1. the aqueous cleavage of the Si-O bond of Si(OSi(OH)3)2F-OSi(OH)3 (a cluster model of SiO2) by OH⁻, 3 further explicit waters, etchant at 1 mol/L, associative path: ωB97M-V/SMD//B3LYP-D4 (remark: this method missed its lab check) free energy of intermediate 1 (adduct) at 25 °C with respect to the separated reactants 3.6 kJ mol⁻¹, free energy of intermediate 2 (an adduct) with respect to the isolated reactants at 25 °C -40.4 kJ mol⁻¹, free energy of the third transition state (Si-O bond breaking) with respect to the isolated reactants at 25 °C -14.1 kJ mol⁻¹
2. Si–N bond cleavage by F⁻ in the silicon nitride cluster model SiF3-N(SiH3)2 in aqueous solution, 2 further explicit waters, etchant at 1 mol/L, associative path: PBE0-D3(BJ)/SMD//B3LYP-D4 (remark: this method missed its lab check) free energy of intermediate 1 (adduct) at 25 °C with respect to the separated reactants -39.2 kJ mol⁻¹, Gibbs free energy of TS2 (Si–O bond formation) relative to the separated reactants at 25 °C -9.6 kJ mol⁻¹, free energy of intermediate 2 (an adduct) with respect to the isolated reactants at 25 °C -16.3 kJ mol⁻¹, free energy of the third transition state (2 hydrogen transfers) relative to the isolated reactants at 25 °C 12.1 kJ mol⁻¹, G_rel of the 3rd intermediate (adduct, T = 25 °C, zero at isolated reactants) -36.1 kJ mol⁻¹, Gibbs free energy of the fourth transition state (Si-N bond cleavage) relative to the separated reactants at 25 °C -32.9 kJ mol⁻¹
3. aqueous hydrolysis of the B-N bond in the boron nitride cluster model B(OH)2-NHBH2, 3 further explicit waters, in pure water, associative path: ωB97M-V/C-PCM//B3LYP-D4 (remark: this method missed its lab check; a structure keeps a stray imaginary mode) free energy of intermediate 1 (adduct) at 25 °C with respect to the separated reactants 49.4 kJ mol⁻¹
4. cleavage of the Al–N bond by aqueous HF2⁻ in the Al(OH)2(H2O)-NHAl(OH)2(H2O) cluster model of AlN, 3 further explicit waters, etchant at 1 mol/L, a path on which the metal first binds the new group: PBE0-D3(BJ)/SMD//B3LYP-D4 (remark: this method missed its lab check; includes the metal's uptake of water; the metal may hold too few waters; forms with a further bridge, which can be much lower, were left out) Gibbs free energy of the first intermediate (bond intact, new non-water ligand on the metal) relative to the separated reactants at 25 °C -28.1 kJ mol⁻¹, Gibbs free energy of TS2 (Al–F bond formation) relative to the separated reactants at 25 °C -13.4 kJ mol⁻¹